Simulation summary

Q: What does r²SCAN+U+rVV10 give for NaCrF6 (P42/mcm) (remark: the magnetic order is undecided)?
A: The magnetization M is 0.00 μ_B/atom.